Calculated properties

With r2SCAN+rVV10, we obtain for ordered Cs0.5Li0.5NdS2 (Cmcm, no. 63) a VB1–VB2 splitting of 0.00 eV.
Calculations on Cs4UO5 (I4/m, no. 87) with DFT (r2SCAN) yield a VB1–VB2 splitting of 0.00 eV.
With DFT (r2SCAN), we obtain for arsenopyrite-type RuAsS a VB1–VB2 splitting of 0.00 eV.
Calculations on ScAsO3 (R3m, no. 160) with DFT (r2SCAN) yield a VB1–VB2 splitting of 0.52 eV.
Calculations on CsGaCr2O8 (P-3m1, no. 164) with DFT (r2SCAN) yield a VB1–VB2 splitting of 0.07 eV.
With r2SCAN+rVV10, we obtain for C16H15AgClN3 (P-1, no. 2) a VB1–VB2 splitting of 0.28 eV.
With DFT (r2SCAN), we obtain for Bi2MgSnO6 (R3, no. 146) a VB1–VB2 splitting of 0.14 eV.
Calculations on CsRbS (P4/nmm, no. 129) with r2SCAN+rVV10 yield a VB1–VB2 splitting of 0.00 eV.
Calculations on MoTe2 (P-6m2) with r2SCAN+rVV10 yield a VB1–VB2 splitting of 0.04 eV.
Calculations on Sr4Al6CrO16 (I-4m2, no. 119) with DFT (r2SCAN) yield a VB1–VB2 splitting of 0.38 eV.
Calculations on Ca3BiP (Pnma, no. 62) with r2SCAN+rVV10 yield a VB1–VB2 splitting of 0.00 eV.
Calculations on Ba2Si3O8 (P21/c) with DFT (r2SCAN) yield a VB1–VB2 splitting of 0.00 eV.
Calculations on Ca2SiO3(OH)2 (Pbca) with DFT (r2SCAN) yield a VB1–VB2 splitting of 0.00 eV.
With DFT (r2SCAN), we obtain for Li4BiSc3S8 (R-3m, no. 166) a VB1–VB2 splitting of 0.83 eV.
With r2SCAN+rVV10, we obtain for KPd2Se3 (R-3m, no. 166) a VB1–VB2 splitting of 0.00 eV.
With DFT (r2SCAN), we obtain for RbKZrF6 (P-31c, no. 163) a VB1–VB2 splitting of 0.00 eV.
Calculations on K2CdP2O7 (C2/c, no. 15) with DFT (r2SCAN) yield a VB1–VB2 splitting of 0.00 eV.
With r2SCAN+rVV10, we obtain for Ca4Bi2O (P21/m) a VB1–VB2 splitting of 0.07 eV.
With DFT (r2SCAN), we obtain for lanthanum oxyselenide (P-3m1, no. 164) a VB1–VB2 splitting of 0.00 eV.
Calculations on BaMgS2 (Pmmn, no. 59) with r2SCAN+rVV10 yield a VB1–VB2 splitting of 0.03 eV.
With r2SCAN+rVV10, we obtain for Tl2AgCuI4 (I-42m) a VB1–VB2 splitting of 0.08 eV.
With DFT (r2SCAN), we obtain for Zn2ScO2(PO4) (C2/c, no. 15) a VB1–VB2 splitting of 0.14 eV.
Calculations on TlY(SO4)2 (P-3m1, no. 164) with DFT (r2SCAN) yield a VB1–VB2 splitting of 0.00 eV.
With r2SCAN+rVV10, we obtain for (NO2)AsF6 (C2/m) a VB1–VB2 splitting of 0.03 eV.